Calculated properties

According to transition-state theory on optB88-vdW//r²SCAN+rVV10, the reaction HfCl4 → HfCl3* + Cl* on amorphous SiO2 dried to 1.4 free OH per nm², with strained Si atoms exposed (1.45 nm² supercell, gas pressure 10 Pa) (remark: r2SCAN+rVV10 missed its lab check on sticking probabilities; one patch of a glass that a learned potential made; other bonds change too; the slab has a lower form; with estimated vibrations) has a log10 of the net rate per site in s⁻¹, ignoring competing reactions (150 °C) of -3.4, a log10 of the net rate per site in s⁻¹, ignoring competing reactions (250 °C) of -0.4, a log10 of the net rate per site in s⁻¹, ignoring competing reactions (350 °C) of 0.4 and a log10 of the net rate per site in s⁻¹, ignoring competing reactions (450 °C) of 0.4.